Calculated properties

Task: estimate the DFT (r2SCAN) result for interstitial N in HfZrO4 (Pc) (net spin 0 μB at charge +1 and 1 μB at charge 0).
Answer: generalised configuration coordinate offset ΔQ between the +1 and 0 charge states 4.76 amu^½ Å and largest atom displacement on changing charge state, +1/0 0.62 angstrom